Compound; Space group; System; Theory; Result
NaPSn; P6₃mc, No. 186; -; DFT-r2SCAN; atomic volume 26 Å³/atom
PtSe2; -; sheet, +0.5% uniaxial strain in its plane, at right angles to a shortest lattice vector; LDA (VWN); harmonic average of the effective mass of holes over crystal directions 3.398 mₑ